Calculated properties

Calculations on the AlHF/Rh(111) adsorption system with rev-vdW-DF2 (remark: this method missed its lab check; a bond is so stretched that an adsorbate may be little more than its pieces) yield a formation energy (against Al(s) and HF(g)) of -3.56 eV.

Calculations on c-[C(C(C)(CH2))CH(O)CHC(C)CHCH] adsorbed on Ru(0001) with optB88-vdW//rev-vdW-DF2 (remark: the same calculation in rev-vdW-DF2 missed its lab check) yield a formation energy (against CH4(g), H2O(g) and H2(g)) of 9.90 eV.

With HISS, we obtain for the N_O defect in a-In-Zn-O (In/Zn = 5/1) (O site originally coordinated by three In at 2.09, 2.10 and 2.16 Å, Fermi level at the CBM, relative to ½N2 and ½O2) (remark: a learned potential made the glass; not checked against measurements, and a related check on crystals missed; a single hole may be bound too weakly; one site in one model; may include the glass's own relaxation) a formation energy (charge 0) of 5.22 eV.

Calculations on an H2O impurity (one molecule, intact or as two OH) in amorphous 3:2:1 In-Ga-Zn oxide (at a site beside a void where it rests at charge 0 as two hydroxyls, with O bonded to Ga at 1.98 Å, In at 2.23 Å, In at 2.44 Å, and O bonded to Ga at 1.97 Å, In at 2.18 Å, Fermi level at the conduction band minimum, against water vapour) with DD-PBE0 (remark: a learned potential made the glass; not checked against measurements, and a related check on crystals missed; without dispersion; one site in one model) yield a formation energy (charge 0) of -1.06 eV.

Calculations on self-trapped holes (a peroxide at charge +2) in amorphous In-Ga oxide (In:Ga = 1:2) (mean over sites at the top of the valence band, Fermi level at the conduction band minimum, against the perfect film) with r2SCAN (remark: a learned potential made the glass; not checked against measurements, and a related check on crystals missed) yield a formation energy (charge +2) of 3.17 eV.

Calculations on N on O's site in amorphous In-Ga-Zn oxide (In:Ga:Zn = 2:2:1) (at an O site originally bonded to In at 2.04 Å, In at 2.06 Å, In at 2.07 Å, Fermi level at the conduction band minimum, against ½N2 and ½O2) with HSE06 (relaxed in HSE06) (remark: a learned potential made the glass; not checked against measurements, and a related check on crystals missed; one site in one model) yield a formation energy (charge +1) of 5.91 eV, a formation energy (charge 0) of 4.86 eV and a formation energy (charge -1) of 3.72 eV.

With HISS, we obtain for oxygen vacancy near the GeO2/Ge(001) interface (2.5 Å into a-GeO2 from interface 2, 2 Ge neighbors, EF = E_VBM(Ge), O2 molecule reference) (remark: one site in one model; not converged with the cell's size; not checked against measurements) a formation energy (charge +1) of 4.54 eV.

Calculations on oxygen vacancy near the a-HfO2/a-Al2O3 interface (a-Al2O3 side, 0.3 Å from interface 2, local coordination 1 Al + 2 Hf, Fermi level at the valence band maximum of a-HfO2, O2 molecule reference) with HSE06 (remark: one site in one model; not checked against measurements) yield a formation energy (charge +1) of 2.86 eV and a formation energy (charge 0) of 6.18 eV.

With RPBE//rev-vdW-DF2, we obtain for CCHCHC(ads) on the mixed Si–Ti termination of C54-TiSi2(131) (unit cell edges a < b < c) (remark: the same calculation in rev-vdW-DF2 missed its lab check) a formation energy (against CH4(g) and H2(g)) of 5.64 eV.

With HISS, we obtain for interstitial F in non-crystalline Ga-Zn oxide of metal ratio Ga:Zn = 2:1 (fluoride site at q = -1, F–Ga bond lengths 1.84 and 2.22 Å, Fermi level at the CBM, referenced to ½F2) (remark: a learned potential made the glass; not checked against measurements; one site in one model) a formation energy (charge -1) of -3.87 eV.

Calculations on one added water molecule (whole or as two hydroxyls) in amorphous In-Zn oxide (In:Zn = 1:5) (at a site beside a void where it rests at charge 0 as two hydroxyls, with O bonded to Zn at 2.03 Å, Zn at 2.07 Å, In at 2.19 Å, and O bonded to Zn at 1.96 Å, Zn at 1.96 Å, Fermi level at the conduction band minimum, against water vapour) with r2SCAN (remark: a learned potential made the glass; not checked against measurements, and a related check on crystals missed; without dispersion; one site in one model) yield a formation energy (charge 0) of -1.38 eV.

Calculations on one added water molecule (whole or as two hydroxyls) in amorphous In-Ga-Zn oxide (In:Ga:Zn = 1:2:1) (at a site beside a void where it rests at charge 0 as two hydroxyls, with O bonded to Ga at 1.88 Å, In at 2.18 Å, and O bonded to Ga at 1.90 Å, In at 2.33 Å, Fermi level at the conduction band minimum, against water vapour) with HISS (remark: a learned potential made the glass; not checked against measurements, and a related check on crystals missed; without dispersion; one site in one model) yield a formation energy (charge 0) of -1.36 eV.

Calculations on interstitial F in non-crystalline Ga-Zn oxide of metal ratio Ga:Zn = 1:5 (fluoride site at q = -1, F–Zn bond lengths 2.01, 2.09 and 2.14 Å, EF at the CBM, referenced to ½F2) with DD-PBE0 (remark: a learned potential made the glass; not checked against measurements; one site in one model) yield a formation energy (charge -1) of -3.88 eV.

With r2SCAN, we obtain for interstitial O in non-crystalline In-Zn oxide of metal ratio In:Zn = 1:3 (at a site where it rests at charge 0 as a peroxide ion, with O bonded to Zn at 1.98 Å, In at 2.18 Å, and O bonded to Zn at 1.94 Å, Zn at 2.08 Å, In at 2.27 Å, Fermi level at the conduction band minimum, against ½O2) (remark: a learned potential made the glass; not checked against measurements, and a related check on crystals missed; one site in one model; includes a lasting rearrangement of the glass) a formation energy (charge 0) of 0.67 eV.

With HSE06 (relaxed in HSE06), we obtain for interstitial Cl in amorphous In-Zn oxide (In:Zn = 2:1) (at a site where it rests at charge -1 as a chloride ion, with Cl bonded to Zn at 2.43 Å, In at 2.55 Å, Fermi level at the conduction band minimum, against ½Cl2) (remark: a learned potential made the glass; not checked against measurements; one site in one model; the glass itself moved as HSE06 relaxed it) a formation energy (charge -1) of -0.27 eV.

Calculations on oxygen vacancy near the a-HfO2/a-InGaZn4O7 interface (a-HfO2 side, 1.0 Å from interface 1, local coordination 2 Hf + 1 Zn, Fermi level at the valence band maximum of a-InGaZn4O7, O2 molecule reference) with HISS (remark: one site in one model; the defect moves or rebonds away from this site; not converged with the cell's size; a lower structure may be missing; not checked against measurements) yield a formation energy (charge +2) of -3.47 eV.

With optB88-vdW//rev-vdW-DF2, we obtain for the CH3C(N)CO/Cu(111) adsorption system (remark: the same calculation in rev-vdW-DF2 missed its lab check) a formation energy (against CH4(g), NH3(g), H2O(g) and H2(g)) of 4.90 eV.

With rev-vdW-DF2, we obtain for NH adsorbate on the silicon-terminated (112) face of tetragonal-phase MoSi2 (remark: this method missed its lab check) a formation energy (against NH3(g) and H2(g)) of -0.60 eV.

Calculations on O_i in amorphous Ga2O3 (site hosting a peroxo group at defect charge 0, each O bound to two Ga (1.88, 2.08 Å for one and 1.88, 2.01 Å for the other), Fermi level at the bottom of the conduction band, with respect to 1/2 O2) with HSE06 (remark: a learned potential made the glass; not checked against measurements, and a related check on crystals missed; one site in one model) yield a formation energy (charge 0) of 1.15 eV and a formation energy (charge -2) of -2.67 eV.

Calculations on a substitutional fluorine impurity (F_O) in amorphous In-Ga-Zn-O of composition In:Ga:Zn = 5:1:6 (site: O, original coordination: 2 Zn (2.02, 2.03 Å) + 2 In (2.17, 2.19 Å), Fermi level: CBM, reference states: ½F2 and ½O2) with DD-PBE0 (remark: a learned potential made the glass; not checked against measurements; one site in one model) yield a formation energy (charge +1) of -1.00 eV and a formation energy (charge -1) of -0.32 eV.

With r2SCAN+rVV10//rev-vdW-DF2, we obtain for the CH2NHC/Ni(111) adsorption system (remark: the same calculation in rev-vdW-DF2 missed its lab check) a formation energy (against CH4(g), NH3(g) and H2(g)) of 3.19 eV.

With RPBE//rev-vdW-DF2, we obtain for CH3CH2CHC on the Ni/Si-terminated (111) surface of NiSi (remark: the same calculation in rev-vdW-DF2 missed its lab check) a formation energy (against CH4(g) and H2(g)) of 4.17 eV.

Calculations on Co(CH3C(O)CHC(CH2)O)(acac)2 adsorbed on Co/Si-terminated CoSi(100) (acac: acetylacetonate) with optB88-vdW//rev-vdW-DF2 (remark: the same calculation in rev-vdW-DF2 missed its lab check) yield a formation energy (against Co(s), CH4(g), H2O(g) and H2(g)) of 12.05 eV.

With r2SCAN+rVV10//rev-vdW-DF2, we obtain for the Al(CH3)3Cl/Co(0001) adsorption system (remark: the same calculation in rev-vdW-DF2 missed its lab check; a bond is so stretched that an adsorbate may be little more than its pieces; some starts fell apart, so it may be short-lived) a formation energy (against Al(s), CH4(g), HCl(g) and H2(g)) of -1.00 eV.